Calculated properties

Within WC, cubic Au2CeIn in Fm-3m (remark: doubtful: the average over energy may be far from the value at the Fermi level itself, and can even change the other way) is found to have a density of states within about 0.2 eV of the Fermi energy of 1.415 states/eV per atom.
tetragonal SSbSc in P4/nmm was studied in DFT (r2SCAN), where its density of states within about 0.2 eV of the Fermi energy equals 0.389 states/eV per atom, its directionally averaged bare plasma frequency equals 5.279 eV, its ab-plane unscreened plasma frequency equals 6.415 eV, its c-axis Drude plasma frequency equals 1.151 eV, its direction-averaged ρλ equals 14.94 10⁻¹⁶ Ω m² and its in-plane ρλ product equals 10.20 10⁻¹⁶ Ω m².
MgScPtAg in F-43m was studied in DFT-PBEsol, where its elastic stiffness coefficient c44 equals 56.59 GPa, its ν_VRH equals 0.347, its aggregate compressional wave velocity VP equals 4.277 km/s, its S-wave velocity of the polycrystalline material equals 2.070 km/s and its elastic-constant Debye temperature TD equals 268.2 K.
Within r2SCAN+D3(BJ)-ATM, rhombohedral Ba3OS4Si in R3m is found to have an average high-frequency dielectric constant of 4.220, a long-wavelength index of refraction (isotropic average) of 2.054 and a birefringence Δn (ne − no) of -0.143.
SrMgZnGa2 in I-4m2 was studied in WC, where its density of states within about 0.2 eV of the Fermi energy equals 0.391 states/eV per atom.
Within DFT (r2SCAN), LuTaN2O in Pmc21 is found to have a V/N of 12.4 Å^3/atom.
Within DFT (r2SCAN), rhombohedral GaInMgO4 in R3m is found to have a calculated density of 5.556 g/cm3, an avg. NN distance rNN of 1.986 Å, an a-axis lattice constant of 3.343 Å, a lattice constant c of 25.28 Å and an average Mg-site bond length (4 nearest neighbors) of 1.980 Å.
rhombohedral Sb2Se2Te in R3m (ε_[0001] = -0.5%, uniaxial) was studied in r2SCAN0 (remark: doubtful: the step to a band edge, which was taken from another method's bands, may not hold here), where its theoretical band gap equals 0.78 eV.
Within hybrid DFT (HSE06), tetragonal AlEuSr2 in P4mm is found to have a S-wave velocity of the polycrystalline material of 1.926 km/s and an elastic-constant Debye temperature TD of 182.3 K.
Within DFT (r2SCAN), tetragonal Ba2MnO2Sb2Zn2 in I4/mmm is found to have a lowest ω_opt(Γ) (< 0 if imaginary) of 47.21 cm-1.
Within DFT (r2SCAN), trigonal Ga2In2PSb3 in P3m1 is found to have a calculated density of 5.335 g/cm3, an avg. NN distance rNN of 2.652 Å, an a-axis lattice constant of 4.360 Å, a lattice constant c of 14.47 Å and an average P-site bond length (4 nearest neighbors) of 2.585 Å.
tetragonal Co5Ni in P4/mmm was studied in DFT-PBEsol, where its magnetization M equals 1.45 Bohr magnetons per atom.
tetragonal Al2As3Ga4Sb3 in P-4m2 was studied in PET-OMat-S (machine-learned potential), where its formation energy equals -0.23 eV per atom.
Within TASK, rhombohedral BaLi4P2 in R-3m is found to have a theoretical band gap of 1.80 eV.
Within r2SCAN+D3(BJ), 3R-tantalum carbosulfide is found to have a V/N of 15.8 Å^3/atom.
Within vdW-DF-cx, tetragonal LiMgRbSe2 in I-4m2 is found to have a harmonic average of the effective mass of holes over crystal directions of 1.083 mₑ.